crystal	case	method	remark	number of contacts per unit area between film Pb and electrode Sr atoms [per nm²]	smallest interatomic separation between film-side Pb and electrode-side Sr [angstrom]	avg. contact length, film Pb to electrode Sr [angstrom]
P4mm PbTiO3(001) slab between two RuO2-terminated SrRuO3(001) electrodes held at the same potential	17 cation planes thick, ending in PbO, cubic perovskite SrRuO3 strained to fit the film, abrupt single-domain model, with Sr in place of all the outermost cations at its top interface, polarized away from the top interface, at the interface that the polarization points toward	r2SCAN+rVV10	not checked against measurements	6.6	3.90	3.90